First-principles data

## dissociation of adsorbed CHCHCHCH into adsorbed CHCHCH and CH on the Al-terminated Ni2Al3(10-11) surface
harmonic transition-state theory on optB88-vdW//rev-vdW-DF2 results
remark: the same calculation in rev-vdW-DF2 missed its lab check on barriers
log10 of the forward rate constant in s⁻¹ (200 °C): 4.4
log10 of the forward rate constant in s⁻¹ (300 °C): 6.0
log10 of the forward rate constant in s⁻¹ (400 °C): 7.1
log10 of the backward rate constant in s⁻¹ (300 °C, per site at unit coverages): -7.0